DFT results

r²SCAN ΔSCF on r²SCAN+rVV10 geometries gives a surface Ti atom (bonded to 8 Si, and to Cl of the adsorbate; 0.1 Å above the adsorbate-free surface's top heavy atom) beside reacted SiH3Cl (split into SiH3 (on Si and Ti) and Cl (on Ti)) on bare C54-TiSi2(001) (coverage 0.64 per nm²) (remark: its lab check passed, but had no case like this; the thin slab distorts; the surface is metastable, as it has a lower form; other products may be lower) a titanium 2p3/2 core-electron binding energy shift (ΔCEBE) from the same level in the substrate of 0.84 eV, an initial-state part of BE(Ti 2p3/2) − BE(substrate Ti 2p3/2) of 1.07 eV and a screening component of the substrate-referenced titanium 2p3/2 binding-energy shift of -0.23 eV.

r²SCAN on HSE06 geometries predicts that the O-O pair (O_{i}–O_{i}) in cubic yttrium(III) oxide (charge -1, spin 1/2, about C1 symmetry, nucleus: Y with 7 O at 2.23 to 2.37 Å, 2.26 Å from the atom with the most spin) (remark: this charge is never the stable one; the isotropic part lacks core polarization) has an isotropic part of the ⁸⁹Y hyperfine tensor of 6.72 MHz and an anisotropic ⁸⁹Y hyperfine parameter b (A∥ = a + 2b) of -0.52 MHz.

DD-r²SCAN predicts that S on N's site next to Sn on Ga's site in wurtzite GaN (P63mc) (net spin 0 μB at charge +2 and 1 μB at charge +1, in a metastable form at charge +2) (remark: the pair isn't bound at some charges; from an extrapolated curve; such values missed their lab check) has a reorganisation energy λ for q = +1, starting at the q = +2 equilibrium geometry of 0.80 eV and an electron–phonon coupling strength (Huang–Rhys factor) in charge state +1, from the geometry of charge state +2 of 27.

PBEsol ΔSCF on r²SCAN+rVV10 geometries predicts that a C atom (in C8H21N2Si; bonded to 3 H and C, and to W of the surface) of reacted SiH2(NEt2)2 (split into C8H21N2Si (on W) and H (on W)) on uncovered (110) face of tungsten (surface coverage 0.67 nm⁻²) (remark: not checked against measurements; other products may be lower) has a core-level C 1s binding-energy shift (relative to C bonded to 3 H and C in gaseous SiH2(NEt2)2, after adding the adsorbate-free surface's work function) of -0.20 eV.